Simulation summary

F-transfer step from adsorbed Al(CH<sub>3</sub>)F<sub>2</sub> to the Mo(110) surface, Al(CH<sub>3</sub>)F<sub>2</sub>* → Al(CH<sub>3</sub>)F* + F*; RPBE//rev-vdW-DF2 (remark: this method puts whole depositions too far uphill); reaction energy with each species adsorbed separately 0.53 eV
H-transfer step from adsorbed CHCHCCHCHC to the Ru(10-11) surface, CHCHCCHCHC* → CCHCHCCHC* + H*; optB88-vdW//rev-vdW-DF2 (remark: not checked against measurements); reaction energy with each species adsorbed separately -0.46 eV